Computed values

Formula; Symmetry; Functional; Formation enthalpy [eV per atom]
Li4SrAs2; R-3m; r2SCAN+rVV10; -1.00